First-principles data

compound; space group; case; theory; remark; result
AlOs; Pm-3m, cubic; Si atom occupying an Os lattice site (Si_Os), rich limits set by the pure elements or spontaneous vacancies, ignoring other compounds; RPBE on r2SCAN geometries; not checked against measurements; "solution energy (Os-rich, Si from bulk Si) 0.70 eV; solution energy (Al-rich, Si from bulk Si) -0.02 eV"
Ti5Si3; P63/mcm; Sb on Si's site, rich limits set by the pure elements or spontaneous vacancies, ignoring other compounds; optB86b-vdW on r2SCAN geometries; not checked against measurements; "solution energy (Ti-rich, Sb from bulk Sb) -1.12 eV; solution energy (Si-rich, Sb from bulk Sb) 0.95 eV"